{"formula": "Ba5Ti2N6", "sg": "P-1, triclinic", "case": "at 300 K", "xc": "DFT-r2SCAN", "phonon frequency below which 50% of the heat is carried [cm-1]": 35, "phonon frequency below which 90% of the heat is carried [cm-1]": 286}
{"formula": "Ba4RhSbO8", "sg": "Cmmm, orthorhombic", "case": "at 300 K", "xc": "DFT-r2SCAN", "phonon frequency below which 50% of the heat is carried [cm-1]": 52, "phonon frequency below which 90% of the heat is carried [cm-1]": 211}